Task: estimate the HSE result for As on Al's site in alpha-Al2O3 in R-3c (charge +1, spin 1/2, about C3 symmetry, nucleus: Al with 6 O at 1.82 to 1.99 Å, 2.86 Å from the atom with the most spin, mean of 3 alike) (remark: this charge is never the stable one; the isotropic part lacks core polarization).
Answer: ²⁷Al isotropic hyperfine coupling constant -4.92 MHz and axial hyperfine coupling constant b of ²⁷Al with A∥ = a + 2b 0.41 MHz